* Ga2SSe2 (I4_1md, tetragonal): PET-OMat-S (machine-learned potential) E_form -0.60 eV atom⁻¹
* MgZn3S3Se (Cm): LDA (remark: doubtful: it includes the strain energy of another functional's geometry) E_form -0.98 eV atom⁻¹
* ordered In0.25Al0.75P0.25Sb0.75 (R3m, rhombohedral): LDA (remark: doubtful: it includes the strain energy of another functional's geometry) E_form -0.18 eV atom⁻¹
* CdHg4SeTe4 (R3m): HSE06 E_form -0.35 eV atom⁻¹
* Sn3Te2I2 (C2/m, monoclinic): r2SCAN (remark: doubtful: it includes the strain energy of another functional's geometry) E_form -0.43 eV atom⁻¹
* CaMgTe2 (P4/mmm, tetragonal): r²SCAN-L E_form -1.33 eV atom⁻¹
* NbHfSi (Ima2, orthorhombic): AM05 (remark: doubtful: it includes the strain energy of another functional's geometry) E_form -0.74 eV atom⁻¹
* MoTa2CO2 (Pm, monoclinic): PBEsol E_form -1.13 eV atom⁻¹
* Li2MgCdN2 (R3m): r²SCAN+rVV10 (remark: doubtful: it includes the strain energy of another functional's geometry) E_form -0.47 eV atom⁻¹
* AgPtPd3Sr (R3m, rhombohedral): WC (remark: doubtful: it includes the strain energy of another functional's geometry) E_form -0.34 eV atom⁻¹
* MoVHf6Si4 (C2/m, monoclinic): MACE-MPA-0 (machine-learned potential) (remark: doubtful: it relaxed to a cell whose proportions differ from the given one's by over 8%) E_form -0.45 eV atom⁻¹
* Ag2YLa (P4/mmm, tetragonal): r²SCAN+SOC E_form -0.30 eV atom⁻¹
* PbGaIO6 (P312, trigonal): RPA@r²SCAN E_form -1.11 eV atom⁻¹
* ordered Hf0.25Zr0.75O2 (P1, triclinic): LDA (remark: doubtful: it includes the strain energy of another functional's geometry) E_form -3.92 eV atom⁻¹
* Al3Ag5 (Cmmm, orthorhombic): PBEsol E_form -0.09 eV atom⁻¹
* RhTa (P4/mmm, tetragonal): MACE-MPA-0 (machine-learned potential) E_form -0.48 eV atom⁻¹
* TiNiCo5 (P4/mmm): BEEF-vdW E_form 0.16 eV atom⁻¹
* ZnNaAs (P6_3mc, hexagonal): HSE06 (remark: doubtful: it includes the strain energy of another functional's geometry) E_form -0.45 eV atom⁻¹
* Ni3CoAgNb (R3m, rhombohedral): LDA E_form -0.16 eV atom⁻¹
* SnIn3 (Pm-3m, cubic): PBEsol E_form 0.00 eV atom⁻¹
* TiTaN2 (Pmn2_1, orthorhombic): r2SCAN E_form -1.17 eV atom⁻¹
* AlIn2As2P (Cm, monoclinic): PBEsol E_form -0.29 eV atom⁻¹
* HfYSb (P4/nmm, tetragonal): PBEsol E_form -0.81 eV atom⁻¹
* ordered AlP0.2Sb0.8 (R3m, rhombohedral): vdW-DF2 E_form -0.40 eV atom⁻¹
* Co2YSi2 (I4/mmm, tetragonal): r2SCAN E_form -0.78 eV atom⁻¹
* Sc2In2Ga3N7 (R3m): r²SCAN+D3(BJ)-ATM E_form -0.69 eV atom⁻¹
* Sc3As2S (Immm, orthorhombic): r2SCAN E_form -1.83 eV atom⁻¹
* PtIrSi2 (Pmc2_1, orthorhombic): r²SCAN+rVV10 E_form -0.77 eV atom⁻¹
* PbZnAsSb (Cc, monoclinic): HSE06 E_form -0.06 eV atom⁻¹
* YTiNi4Ga2 (P-6m2): PBEsol E_form -0.54 eV atom⁻¹
* HfSr6O8 (Fm-3m, cubic): OFR2 E_form -3.03 eV atom⁻¹
* GaCdCuS3 (Cm, monoclinic): HSE06 E_form -0.73 eV atom⁻¹